First-principles data

With HISS, we obtain for a Si dangling bond (backed by two N and one O) with added O near the interface of Si2N2O on Si(001) (at a depth of 3.4 Å in amorphous Si<sub>2</sub>N<sub>2</sub>O from interface 2) (remark: one site in one model; the site was built around H, so may be tight; a lower structure may be missing; the passivant also bonds to other atoms; not checked against measurements) a passivation reaction energy (negative if exothermic) exchanging atoms with O2 molecules (Fermi level at mid-gap of Si) of -3.13 eV and a passivation reaction energy (negative if exothermic) from H2O, releasing H2 (Fermi level at mid-gap of Si) of -0.37 eV.